Relaxed structures from a DFT study of interstitial H in amorphous In-Ge oxide (In:Ge = 5:1)

They can include metastable forms and reference structures, such as a clean host or a free molecule. Learned potentials proposed many of the starting structures, and made any amorphous part.

A periodic cell (Ge10HIn50O95, charge -1), relaxed in HSE06:
156
Lattice="12.7206 0 0 0 12.7206 0 0 0 12.7206" pbc="T T T"
O 3.995 5.435 0.047
In 4.91 3.288 0.07
O 8.172 7.073 0.19
In 6.04 6.403 0.324
O 9.662 4.601 0.413
O 6.671 4.432 0.573
O 4.759 11.607 0.688
Ge 9.905 12.185 0.831
O 11.781 6.881 0.915
O 5.825 8.373 0.913
O 0.7 9.662 0.907
In 6.776 12.399 0.918
Ge 10.049 2.836 0.95
In 0.443 11.918 0.987
In 11.359 9.028 1.106
In 7.994 9.097 1.076
O 0.568 1.263 1.336
O 8.414 2.522 1.529
O 10.368 1.015 1.55
In 9.743 6.312 1.573
O 1.393 4.114 1.762
O 8.607 11.25 1.795
O 11.208 11.174 1.775
In 3.052 5.449 1.873
O 3.212 0.636 2.04
Ge 7.579 3.965 1.994
O 4.121 3.49 2.058
O 11.239 3.357 2.154
O 9.62 8.331 2.162
O 5.371 6.134 2.524
O 2.798 7.377 2.626
O 3.813 9.864 2.664
In 1.771 9.302 2.829
In 11.916 1.476 2.854
O 8.485 5.179 2.865
In 5.06 8.193 2.871
In 2.641 2.397 3.037
In 4.277 11.846 2.979
O 6.257 12.518 2.987
O 0.932 11.415 3.069
O 6.535 3.241 3.198
O 7.22 8.916 3.218
O 12.229 8.872 3.205
In 12.683 4.437 3.288
In 5.08 4.522 3.84
O 10.532 6.546 3.786
In 7.887 10.97 3.841
In 11.525 10.912 3.937
O 0.708 2.51 3.971
O 3.031 4.834 4.016
O 0.489 6.265 4.101
In 7.149 1.561 4.279
Ge 11.953 7.477 4.266
In 8.805 7.986 4.33
O 8.526 0.082 4.385
O 11.478 0.302 4.434
O 9.765 9.925 4.639
In 2.514 6.736 4.713
O 1.716 8.633 4.85
In 1.522 12.472 4.806
O 2.96 1.417 4.869
O 8.862 2.746 4.862
In 9.544 4.665 4.919
O 3.35 11.471 4.917
O 11.508 4.007 4.957
O 4.658 7.71 4.969
O 6.466 10.618 5.304
H 4.479 8.582 5.359
In 9.78 0.985 5.696
O 5.74 2.074 5.677
O 8.552 6.341 5.658
O 0.06 11.087 5.693
O 5.608 4.833 5.851
O 11.69 8.086 5.881
In 12.664 2.515 5.975
Ge 4.137 10.865 6.416
In 0.689 9.268 6.505
O 1.024 0.747 6.598
O 8.226 8.801 6.562
O 3.01 6.235 6.71
Ge 5.809 3.337 6.847
In 5.065 6.618 6.833
Ge 6.777 9.8 6.793
In 3.144 1.449 6.957
In 10.156 9.575 6.954
O 10.079 11.714 6.952
O 11.191 1.599 7.112
O 8.284 1.291 7.197
O 2.626 9.944 7.271
O 0.387 3.995 7.394
O 9.985 4.637 7.392
O 5.611 8.623 7.426
In 12.081 12.274 7.419
O 4.109 12.369 7.52
O 4.311 3.065 7.744
In 8.645 6.55 7.775
O 7.079 3.712 7.979
O 11.978 9.867 8.003
O 6.969 10.961 8.092
Ge 11.588 4.495 8.166
In 1.684 5.7 8.169
O 6.527 6.353 8.307
O 1.242 7.932 8.301
In 9.022 2.791 8.406
O 10.029 7.949 8.448
In 8.584 12.373 8.374
O 12.357 5.965 8.706
Ge 2.588 9.026 8.777
O 2.261 1.701 8.862
O 3.719 7.768 9.244
In 11.965 7.971 9.182
In 5.09 11.975 9.319
O 10.988 3.467 9.465
In 5.835 8.111 9.527
O 12.36 12.315 9.522
O 9.394 10.89 9.637
O 9.468 1.093 9.718
O 2.705 4.999 9.791
In 3.452 3.003 9.882
In 6.688 4.835 9.882
O 8.662 5.835 9.93
O 2.2 10.221 9.948
O 6.946 12.654 10.02
In 1.644 0.147 10.204
O 7.691 8.629 10.169
O 5.377 10.13 10.31
O 8.158 3.344 10.424
O 3.759 0.194 10.57
In 11.307 1.241 10.63
In 7.593 10.636 10.608
In 11.122 10.743 10.641
O 5.261 3.535 10.693
O 5.617 6.508 10.94
O 12.351 9.156 10.852
O 11.033 6.514 11.036
O 0.494 1.676 11.131
In 9.974 4.465 11.062
In 3.336 6.534 11.121
In 9.175 7.607 11.08
In 7.713 1.501 11.219
O 1.193 7.022 11.612
In 1.542 9.346 11.751
O 10.341 2.489 11.993
O 12.509 4.502 12.034
O 3.012 2.465 12.126
Ge 12.443 6.223 12.114
O 3.392 8.487 12.064
O 9.92 9.335 12.231
O 1.797 11.828 12.159
O 11.176 12.167 12.173
In 4.912 9.816 12.397
O 8.543 0.039 12.482
O 6.024 1.418 12.618
O 6.993 10.467 12.56
In 3.541 0.397 12.657
In 0.963 2.91 12.719

A periodic cell (Ge10HIn50O95, charge -1), relaxed in r2SCAN:
156
Lattice="12.7206 0 0 0 12.7206 0 0 0 12.7206" pbc="T T T"
O 6.975 10.468 0.076
In 6.053 6.341 0.33
O 8.172 6.973 0.26
O 9.646 4.526 0.438
O 6.715 4.348 0.565
O 4.768 11.727 0.688
O 0.682 9.636 0.844
Ge 9.951 12.115 0.75
O 11.748 6.863 0.87
In 0.383 11.895 0.869
In 6.834 12.456 0.947
Ge 10.005 2.765 0.966
O 5.829 8.321 0.984
In 11.335 8.969 1.077
O 0.467 1.238 1.217
In 7.962 8.998 1.164
O 10.364 0.949 1.49
O 8.381 2.424 1.619
In 9.746 6.198 1.642
O 11.174 11.074 1.708
O 1.354 4.093 1.78
In 3.09 5.378 1.832
O 4.134 3.473 1.906
O 8.623 11.439 1.881
O 3.091 0.666 2.025
Ge 7.49 3.858 2.059
O 11.186 3.292 2.183
O 5.426 6.097 2.391
O 9.519 8.185 2.368
O 3.799 9.853 2.475
O 2.821 7.321 2.578
In 1.762 9.249 2.722
In 11.911 1.419 2.836
In 4.233 11.864 2.846
O 8.424 5.081 2.927
In 4.989 8.145 2.942
O 0.85 11.448 2.991
O 6.232 12.54 3.037
In 2.742 2.513 3.089
O 12.218 8.768 3.115
O 6.399 3.227 3.295
In 12.602 4.439 3.282
O 7.12 9.127 3.345
O 10.839 6.171 3.581
In 7.895 11.041 3.804
In 11.559 10.855 3.875
O 0.746 2.338 3.976
O 3.096 4.696 3.99
In 5.183 4.81 3.971
O 0.611 6.159 4.227
Ge 12.035 7.358 4.205
O 11.253 0.221 4.352
In 6.973 1.521 4.4
In 8.716 8.058 4.365
O 9.77 9.975 4.616
In 1.493 12.614 4.643
In 2.624 6.703 4.713
O 1.686 8.587 4.735
O 3.217 11.401 4.716
O 3.125 1.368 4.814
O 8.785 2.644 4.799
In 9.544 4.586 4.84
O 4.779 7.171 4.801
O 11.484 3.846 4.949
O 8.058 12.594 5.02
O 8.704 6.382 5.61
O 5.537 10.44 5.572
O 0.101 11.085 5.623
In 9.713 0.943 5.708
O 11.659 8.065 5.766
O 5.664 1.965 5.934
O 5.798 4.808 5.94
In 12.719 2.522 6.014
Ge 3.96 10.963 6.213
O 8.049 9.014 6.315
In 0.709 9.235 6.43
O 1.093 0.745 6.521
O 3.072 6.177 6.709
In 5.111 6.666 6.805
Ge 6.594 9.792 6.848
In 3.319 1.487 6.882
In 10.115 9.606 6.861
Ge 5.855 3.352 6.96
O 2.787 9.841 6.954
O 10.064 11.725 6.963
O 11.204 1.574 7.079
O 8.292 1.339 7.274
In 12.107 12.288 7.292
O 0.44 4.03 7.402
O 10.035 4.637 7.395
O 4.167 12.273 7.378
O 5.49 8.649 7.552
O 4.309 3.189 7.8
In 8.698 6.438 7.79
O 7.164 3.752 8.038
O 11.957 9.915 7.953
O 6.86 11.044 8.006
Ge 11.657 4.536 8.172
In 1.759 5.865 8.209
O 10.03 7.966 8.236
O 1.336 8.089 8.208
O 6.592 6.416 8.299
In 9.107 2.799 8.442
In 8.557 12.362 8.401
O 12.396 6.042 8.689
Ge 2.826 9.241 8.722
O 2.376 1.611 8.764
H 4.109 10.166 8.84
In 11.976 8.043 9.095
O 3.682 7.753 9.305
In 5.165 11.818 9.335
O 12.41 12.408 9.389
O 11.07 3.485 9.477
In 5.868 8.143 9.631
O 9.397 10.851 9.624
O 9.557 1.068 9.721
O 1.853 10.319 9.747
O 2.644 4.999 9.839
In 3.421 3.026 9.851
In 6.718 4.848 9.9
O 8.698 5.835 9.935
O 7.012 12.606 10.03
In 1.73 0.038 10.072
O 7.783 8.673 10.195
In 11.274 10.88 10.345
O 8.219 3.353 10.434
O 3.82 0.093 10.534
O 5.573 10.105 10.549
In 11.41 1.32 10.587
O 5.283 3.512 10.643
O 12.177 9.138 10.881
In 7.753 10.663 10.889
O 0.62 1.673 11.045
O 5.673 6.495 10.952
O 11.014 6.504 10.998
In 10.011 4.453 11.094
In 3.311 6.585 11.118
In 7.833 1.474 11.193
In 9.162 7.574 11.169
O 1.158 7.063 11.544
In 1.478 9.394 11.636
O 10.294 2.42 11.991
O 12.481 4.492 12.008
O 3.342 8.585 12.018
O 3.029 2.443 12.051
Ge 12.434 6.227 12.066
O 1.803 11.769 12.086
O 11.283 12.108 12.1
O 8.615 12.543 12.315
O 9.713 9.278 12.455
In 3.452 0.399 12.617
O 6.187 1.431 12.595
In 4.888 9.825 12.569
In 0.981 2.901 12.701
In 4.955 3.245 12.717
O 3.985 5.441 12.7

A periodic cell (Ge10HIn50O95, charge -1), relaxed in HSE06:
156
Lattice="12.7206 0 0 0 12.7206 0 0 0 12.7206" pbc="T T T"
In 0.993 2.882 0.001
O 6.989 10.454 0.054
In 6.041 6.344 0.329
O 8.161 6.973 0.269
O 9.654 4.532 0.446
O 6.7 4.353 0.568
O 4.762 11.692 0.679
O 0.677 9.634 0.837
Ge 9.944 12.129 0.762
O 11.742 6.874 0.863
In 0.378 11.889 0.886
In 6.822 12.435 0.93
Ge 10.008 2.775 0.975
O 5.825 8.325 0.986
In 11.333 8.967 1.103
O 0.467 1.225 1.23
In 7.966 8.992 1.162
O 10.359 0.959 1.496
O 8.389 2.45 1.626
In 9.751 6.204 1.639
O 11.176 11.08 1.711
O 1.371 4.062 1.816
In 3.092 5.36 1.834
O 4.124 3.463 1.889
O 8.628 11.42 1.863
O 3.125 0.663 2.036
Ge 7.492 3.878 2.052
O 11.195 3.288 2.185
O 5.448 6.102 2.393
O 9.508 8.173 2.377
O 3.793 9.846 2.524
O 2.831 7.307 2.57
In 1.768 9.231 2.711
In 11.909 1.42 2.835
In 4.246 11.85 2.845
O 8.435 5.087 2.919
In 4.975 8.133 2.931
O 0.854 11.46 2.998
O 6.239 12.529 3.011
In 2.749 2.511 3.096
O 12.235 8.763 3.11
O 6.408 3.252 3.29
In 12.605 4.431 3.288
O 7.135 9.149 3.34
O 10.868 6.16 3.557
In 7.917 11.053 3.783
In 11.575 10.874 3.871
O 0.733 2.32 3.989
O 3.127 4.704 3.98
In 5.199 4.83 3.975
O 0.627 6.158 4.201
Ge 12.049 7.348 4.186
O 11.234 0.224 4.335
In 6.998 1.547 4.38
In 8.705 8.076 4.362
O 9.794 9.977 4.603
In 1.498 12.633 4.648
In 2.633 6.697 4.705
O 1.712 8.584 4.72
O 3.238 11.459 4.733
O 3.092 1.416 4.846
O 8.798 2.662 4.816
In 9.553 4.597 4.823
O 4.786 7.162 4.795
O 11.49 3.865 4.956
O 8.083 12.621 4.965
O 8.73 6.397 5.599
O 5.52 10.448 5.609
O 0.11 11.107 5.611
In 9.716 0.948 5.709
O 11.691 8.06 5.74
O 5.704 1.965 5.91
O 5.777 4.799 5.95
In 12.707 2.528 6.019
Ge 3.954 10.989 6.229
O 8.047 9.058 6.285
In 0.726 9.249 6.389
O 1.087 0.75 6.532
O 3.069 6.184 6.706
In 5.108 6.66 6.798
In 10.124 9.614 6.819
In 3.27 1.477 6.911
Ge 6.592 9.797 6.856
Ge 5.842 3.334 6.95
O 2.776 9.871 6.958
O 10.061 11.718 6.978
O 11.216 1.549 7.059
O 8.322 1.33 7.287
In 12.105 12.279 7.299
O 0.408 4.034 7.413
O 10.023 4.644 7.422
O 4.164 12.291 7.393
O 5.523 8.623 7.552
O 4.302 3.148 7.787
In 8.706 6.442 7.79
O 11.972 9.914 7.883
O 6.864 11.037 8.019
O 7.128 3.717 8.054
Ge 11.64 4.551 8.194
In 1.747 5.882 8.198
O 10.035 7.976 8.188
O 1.346 8.095 8.176
O 6.601 6.397 8.282
In 8.563 12.36 8.411
In 9.081 2.805 8.457
O 12.388 6.06 8.687
Ge 2.826 9.238 8.717
O 2.374 1.619 8.808
H 4.128 10.155 8.797
In 11.984 8.078 9.023
O 3.685 7.765 9.312
In 5.153 11.81 9.345
O 12.401 12.391 9.402
O 11.049 3.5 9.489
In 5.881 8.121 9.622
O 9.549 1.079 9.733
O 9.394 10.873 9.657
In 3.413 3.056 9.848
O 2.649 5.025 9.815
O 1.875 10.285 9.773
In 6.707 4.844 9.893
O 8.681 5.828 9.936
O 7.003 12.59 10.033
In 1.71 0.063 10.109
O 7.794 8.65 10.199
O 8.195 3.337 10.442
In 11.257 10.889 10.386
O 5.576 10.079 10.534
O 3.799 0.041 10.55
In 11.392 1.327 10.598
O 5.258 3.537 10.651
O 12.166 9.134 10.817
O 5.677 6.493 10.949
In 7.731 10.639 10.863
O 10.985 6.444 11.033
O 0.589 1.67 11.065
In 9.969 4.445 11.101
In 3.302 6.595 11.12
In 7.816 1.456 11.191
In 9.162 7.555 11.19
O 1.14 7.069 11.543
In 1.459 9.36 11.631
O 3.028 2.419 12.049
O 10.306 2.44 12.003
O 12.553 4.496 12.048
O 3.333 8.585 12.026
Ge 12.427 6.218 12.072
O 1.78 11.79 12.101
O 11.261 12.108 12.117
O 8.604 12.569 12.342
O 9.731 9.239 12.473
In 4.897 9.807 12.543
In 3.447 0.377 12.627
O 6.182 1.421 12.592
In 4.953 3.229 12.717
O 3.976 5.466 12.706

A periodic cell (Ge10HIn50O95, charge -1), relaxed in r2SCAN:
156
Lattice="12.7206 0 0 0 12.7206 0 0 0 12.7206" pbc="T T T"
In 0.901 2.869 0.079
In 4.97 3.195 0.069
O 4.031 5.361 0.055
O 9.72 4.486 0.304
O 8.169 6.937 0.279
In 6.051 6.295 0.424
O 4.736 11.667 0.509
O 6.728 4.308 0.651
Ge 10.104 2.707 0.818
O 11.738 6.827 0.84
Ge 9.974 12.041 0.789
O 0.676 9.587 0.87
In 0.409 11.814 0.942
In 6.83 12.383 0.854
O 5.839 8.277 1.012
In 11.332 8.936 1.144
In 7.993 9.014 1.188
O 0.644 1.134 1.334
O 10.478 0.898 1.441
O 8.517 2.368 1.516
In 9.772 6.138 1.593
O 1.409 4.08 1.79
O 8.688 11.207 1.798
O 11.436 3.23 1.871
In 3.134 5.322 1.919
O 11.247 11.043 1.862
O 3.24 0.633 2.012
O 4.226 3.385 2.065
Ge 7.603 3.733 2.061
O 3.735 9.727 2.32
O 9.565 8.117 2.38
O 5.382 6.031 2.559
O 2.718 7.242 2.603
In 4.228 11.681 2.692
In 11.976 1.41 2.844
In 1.738 9.158 2.757
O 6.24 12.124 2.833
O 8.57 4.949 2.899
In 5.018 8.129 2.973
In 2.73 2.367 3.121
O 1.033 11.303 3.087
O 12.229 8.691 3.166
In 12.621 4.412 3.275
O 7.156 9.066 3.329
O 6.657 3.066 3.362
O 10.913 6.059 3.551
In 7.839 11.102 3.8
In 5.175 4.417 3.939
In 11.588 10.834 3.944
O 0.786 2.46 3.962
O 3.1 4.667 4.06
Ge 12.032 7.281 4.243
O 8.429 0.29 4.28
O 11.444 0.239 4.429
O 0.586 6.066 4.405
In 8.72 8.098 4.369
O 11.321 3.546 4.732
In 2.632 6.677 4.718
O 9.722 10.009 4.689
O 1.659 8.568 4.821
O 3.763 11.396 4.816
O 3.065 1.257 4.932
In 9.557 4.629 4.882
O 4.532 7.723 4.918
In 1.783 12.215 4.856
In 6.994 1.615 4.96
O 6.343 10.87 5.497
O 5.315 2.652 5.603
O 8.671 2.898 5.606
O 8.754 6.424 5.601
Ge 5.118 12.367 5.595
In 9.781 0.874 5.679
O 0.138 10.976 5.668
O 11.563 8.001 5.781
In 12.669 2.365 5.909
O 5.633 5.195 5.897
O 8.058 8.834 6.533
In 0.621 9.097 6.488
O 1.076 0.613 6.565
H 3.387 9.655 6.577
O 2.995 6.281 6.763
In 4.992 6.979 6.779
Ge 5.455 3.767 6.924
In 10.104 9.561 6.909
Ge 6.683 9.868 6.891
O 10.037 11.703 6.929
In 3.077 1.532 7.023
O 7.928 1.035 7.056
O 11.188 1.5 7.102
O 2.692 9.886 7.216
O 0.336 3.933 7.268
In 12.105 12.175 7.322
O 4.462 12.588 7.343
O 9.937 4.629 7.424
O 5.343 8.944 7.515
O 3.976 3.373 7.793
In 8.591 6.592 7.757
In 8.707 2.795 7.982
O 6.815 3.794 8.008
O 11.955 9.881 7.974
Ge 11.581 4.475 8.097
In 1.692 5.625 8.145
O 6.938 10.978 8.194
O 6.493 6.569 8.276
O 1.207 7.945 8.299
O 10.01 7.977 8.34
In 8.571 12.343 8.41
O 12.348 5.983 8.527
Ge 2.603 8.972 8.766
O 2.148 1.727 8.869
In 11.905 7.914 9.218
O 3.725 7.726 9.252
In 5.169 11.976 9.3
O 9.483 1.254 9.4
O 12.363 12.404 9.418
O 11.184 3.553 9.524
In 5.832 8.206 9.621
O 9.435 10.9 9.665
O 2.136 10.227 9.847
In 6.624 4.906 9.903
O 2.574 4.983 9.878
O 8.603 5.908 9.911
In 3.355 3.01 9.972
O 7.027 12.667 10.072
In 1.632 0.11 10.174
In 11.379 1.533 10.235
O 8.123 3.378 10.235
O 7.728 8.71 10.228
O 5.367 10.166 10.404
O 3.759 0.247 10.463
In 11.27 10.868 10.465
O 5.213 3.555 10.696
In 7.698 10.709 10.812
In 9.873 4.449 10.937
O 11.028 6.52 10.929
O 12.272 9.155 10.855
O 5.633 6.535 10.989
In 7.933 1.532 11.196
O 0.464 1.633 11.161
In 3.325 6.492 11.16
In 9.122 7.585 11.187
O 1.151 7.027 11.529
In 1.513 9.323 11.699
O 10.124 2.294 11.817
O 12.52 4.459 11.976
Ge 12.425 6.177 12.046
O 3.363 8.453 12.025
O 2.987 2.445 12.136
O 1.783 11.742 12.08
O 11.318 11.912 12.25
O 8.642 12.526 12.319
O 9.764 9.216 12.457
In 4.883 9.738 12.512
In 3.426 0.386 12.6
O 6.24 1.443 12.583
O 6.947 10.382 12.689

A periodic cell (Ge10HIn50O95, charge -1), relaxed in HSE06:
156
Lattice="12.7206 0 0 0 12.7206 0 0 0 12.7206" pbc="T T T"
In 0.925 2.861 0.077
In 4.962 3.19 0.07
O 4.018 5.378 0.06
O 9.739 4.493 0.305
O 8.156 6.933 0.292
In 6.038 6.3 0.427
O 4.722 11.634 0.501
O 6.708 4.316 0.66
Ge 10.099 2.713 0.829
O 11.721 6.845 0.823
Ge 9.96 12.051 0.803
In 6.808 12.366 0.827
O 0.669 9.593 0.866
In 0.399 11.812 0.945
O 5.831 8.284 1.01
In 11.322 8.942 1.163
In 7.994 9.012 1.189
O 0.621 1.133 1.323
O 10.461 0.904 1.452
O 8.507 2.393 1.51
In 9.775 6.144 1.594
O 1.417 4.051 1.808
O 8.693 11.188 1.794
O 11.398 3.226 1.919
In 3.126 5.316 1.922
O 11.249 11.049 1.872
O 3.242 0.63 2.002
O 4.211 3.383 2.057
Ge 7.598 3.751 2.059
O 9.556 8.107 2.387
O 3.725 9.732 2.373
O 5.384 6.034 2.553
O 2.724 7.24 2.596
In 4.227 11.682 2.689
In 11.974 1.403 2.836
In 1.738 9.159 2.761
O 6.236 12.112 2.798
O 8.577 4.952 2.893
In 4.997 8.121 2.961
In 2.724 2.361 3.115
O 1.033 11.314 3.095
O 12.242 8.689 3.158
In 12.625 4.402 3.281
O 7.169 9.071 3.326
O 6.654 3.094 3.362
O 10.926 6.064 3.535
In 7.82 11.101 3.78
In 5.175 4.435 3.939
In 11.601 10.846 3.944
O 0.77 2.446 3.963
O 3.116 4.683 4.053
Ge 12.043 7.277 4.224
O 8.414 0.265 4.304
O 11.424 0.24 4.411
O 0.603 6.075 4.357
In 8.724 8.107 4.368
In 2.636 6.681 4.712
O 9.751 10.002 4.686
O 11.355 3.616 4.783
O 1.671 8.568 4.817
O 3.765 11.449 4.81
O 3.039 1.292 4.942
In 7.014 1.631 4.942
In 9.562 4.633 4.868
O 4.544 7.687 4.903
In 1.786 12.239 4.856
O 6.333 10.868 5.495
O 5.348 2.65 5.602
O 8.696 2.89 5.58
O 8.777 6.428 5.599
Ge 5.137 12.38 5.595
In 9.78 0.845 5.683
O 0.151 10.994 5.667
O 11.597 7.996 5.759
In 12.667 2.378 5.916
O 5.622 5.184 5.907
O 8.068 8.855 6.507
In 0.634 9.108 6.47
O 1.078 0.624 6.572
H 3.415 9.664 6.634
O 2.989 6.281 6.759
In 4.988 6.971 6.769
Ge 5.468 3.754 6.923
In 10.121 9.558 6.873
Ge 6.694 9.871 6.88
O 10.047 11.694 6.949
In 3.083 1.517 7.033
O 7.961 1.038 7.059
O 11.196 1.481 7.076
O 2.7 9.877 7.249
O 0.322 3.925 7.302
In 12.112 12.179 7.325
O 4.478 12.591 7.343
O 9.928 4.611 7.463
O 5.37 8.926 7.499
O 3.998 3.348 7.788
In 8.597 6.587 7.756
O 11.961 9.869 7.937
In 8.705 2.793 7.971
O 6.822 3.788 8.011
Ge 11.575 4.479 8.123
In 1.677 5.65 8.138
O 6.954 10.979 8.181
O 6.503 6.559 8.261
O 1.203 7.942 8.285
O 10.012 7.975 8.295
In 8.583 12.347 8.419
O 12.338 5.993 8.52
Ge 2.59 8.955 8.783
O 2.192 1.723 8.889
In 11.89 7.929 9.187
O 3.733 7.729 9.253
In 5.174 11.971 9.298
O 9.486 1.276 9.395
O 12.36 12.41 9.422
O 11.189 3.575 9.559
In 5.848 8.183 9.603
O 9.435 10.935 9.704
In 6.624 4.899 9.906
O 2.578 5.012 9.857
O 8.595 5.9 9.92
O 2.115 10.178 9.881
In 3.352 3.052 9.96
O 7.029 12.654 10.072
In 1.62 0.144 10.197
In 11.365 1.553 10.246
O 7.743 8.684 10.22
O 8.099 3.367 10.267
O 5.392 10.146 10.38
O 3.745 0.17 10.468
In 11.273 10.885 10.479
O 5.193 3.582 10.704
O 12.249 9.158 10.82
In 7.682 10.679 10.783
In 9.839 4.439 10.944
O 11.018 6.505 10.93
O 5.637 6.532 10.986
In 7.917 1.52 11.203
O 0.447 1.656 11.152
In 3.329 6.5 11.161
In 9.115 7.566 11.212
O 1.138 7.032 11.532
In 1.484 9.279 11.705
O 10.123 2.299 11.832
O 12.569 4.475 12.019
Ge 12.412 6.182 12.044
O 3.359 8.457 12.021
O 2.994 2.423 12.117
O 1.756 11.778 12.087
O 11.291 11.897 12.268
O 8.623 12.554 12.354
O 9.76 9.18 12.48
In 4.895 9.725 12.477
In 3.426 0.363 12.593
O 6.217 1.434 12.573
O 6.958 10.373 12.667

A periodic cell (Ge10In50O95), relaxed in r2SCAN:
155
Lattice="12.7206 0 0 0 12.7206 0 0 0 12.7206" pbc="T T T"
O 4.008 5.398 0.041
In 4.972 3.243 0.065
O 7.011 10.44 0.139
O 8.184 6.947 0.237
O 9.671 4.565 0.35
In 6.046 6.301 0.369
O 6.749 4.347 0.573
O 4.848 11.747 0.659
O 11.797 6.832 0.845
O 0.707 9.661 0.828
Ge 9.992 12.204 0.796
Ge 10.116 2.804 0.855
In 0.391 11.978 0.92
O 5.868 8.238 1.041
In 6.864 12.477 0.978
In 11.383 8.976 1.064
In 7.975 8.935 1.169
O 10.607 1.036 1.416
O 0.683 1.382 1.41
O 8.539 2.422 1.561
In 9.788 6.213 1.614
O 11.175 11.092 1.681
O 1.367 4.169 1.751
O 11.449 3.392 1.853
In 3.158 5.418 1.93
O 4.111 3.369 2.017
Ge 7.62 3.836 2.005
O 8.664 11.653 1.957
O 3.153 0.473 2.103
O 3.846 9.768 2.194
O 9.533 8.169 2.364
O 5.326 5.985 2.538
In 2.425 2.342 2.594
O 2.72 7.346 2.66
In 1.782 9.321 2.764
O 8.546 5.039 2.894
In 4.295 11.681 2.913
In 11.918 1.651 3.001
In 4.984 8.09 2.982
O 0.825 11.383 2.973
O 6.52 3.108 3.144
In 12.539 4.744 3.08
O 12.17 8.79 3.083
O 6.233 12.475 3.069
O 7.137 9.136 3.332
O 10.962 6.172 3.584
In 11.513 10.887 3.84
In 7.866 11.059 3.815
In 5.07 4.357 3.944
O 3.033 4.72 4.02
O 1.124 1.786 4.138
O 11.209 0.241 4.299
Ge 12.239 7.486 4.327
In 7.037 1.518 4.405
In 8.747 8.102 4.37
O 11.644 3.438 4.52
O 0.576 6.045 4.489
O 3.041 10.759 4.537
O 9.734 10.026 4.619
O 1.29 8.421 4.745
In 1.559 12.417 4.684
O 8.862 2.67 4.8
In 9.675 4.583 4.813
In 2.614 6.684 4.771
O 4.556 7.627 4.932
O 8.066 12.605 5.053
O 3.581 0.217 5.421
O 5.554 2.361 5.553
O 8.732 6.392 5.552
O 5.54 10.698 5.603
O 0.047 11.11 5.628
In 9.741 0.941 5.717
O 11.542 8.13 5.812
O 5.581 4.97 5.916
In 0.128 2.433 5.979
Ge 3.884 11.193 6.11
O 7.96 9.08 6.322
In 0.641 9.298 6.498
O 1.166 0.666 6.614
O 3.04 6.244 6.785
In 5.059 6.858 6.782
Ge 5.75 3.482 6.881
In 10.063 9.64 6.871
Ge 6.529 9.935 6.864
O 11.27 1.578 7.037
O 2.771 9.874 7.028
O 10.058 11.757 6.994
In 3.248 1.253 7.2
O 8.236 1.357 7.24
O 10.061 4.616 7.17
O 0.412 4.03 7.285
In 12.104 12.289 7.342
O 5.4 8.842 7.623
In 8.639 6.485 7.7
O 4.085 12.051 7.736
O 4.35 2.977 7.844
O 7.1 3.858 7.932
O 11.923 9.929 7.999
Ge 11.617 4.515 8.052
O 6.88 11.1 8.091
In 1.705 5.764 8.201
O 1.237 8.048 8.235
O 6.551 6.53 8.27
O 9.95 8.002 8.251
In 9.012 2.839 8.389
In 8.543 12.385 8.416
O 12.344 6.012 8.607
Ge 2.668 9.094 8.653
O 2.197 1.74 8.913
In 11.882 8.001 9.12
O 3.692 7.806 9.281
O 10.977 3.516 9.362
O 12.439 12.379 9.432
In 5.181 11.868 9.497
In 5.848 8.21 9.65
O 9.525 1.108 9.664
O 9.413 10.889 9.671
O 2.671 4.99 9.839
O 2.211 10.314 9.807
In 6.675 4.899 9.855
O 8.689 5.868 9.852
In 3.449 3.005 9.952
O 7.034 12.631 10.135
In 1.705 0.098 10.175
O 7.727 8.74 10.279
O 8.165 3.394 10.357
In 11.272 10.856 10.424
In 11.361 1.276 10.55
O 3.82 0.304 10.563
O 5.437 10.125 10.588
O 5.282 3.554 10.7
O 12.308 9.167 10.835
O 11.03 6.607 10.922
In 9.989 4.496 11.001
O 5.651 6.516 10.956
In 7.78 10.718 10.956
O 0.523 1.66 11.143
In 3.348 6.55 11.134
In 9.129 7.591 11.142
In 7.881 1.533 11.234
O 1.188 7.046 11.496
In 1.563 9.38 11.663
O 10.21 2.433 11.87
O 12.429 4.528 11.864
Ge 12.437 6.263 11.998
O 3.385 8.49 12.074
O 1.813 11.814 12.122
O 11.328 12.163 12.11
O 2.995 2.462 12.193
O 8.666 12.57 12.329
O 9.767 9.252 12.434
In 3.495 0.386 12.663
O 6.246 1.484 12.652
In 0.876 2.985 12.666
In 4.877 9.78 12.69
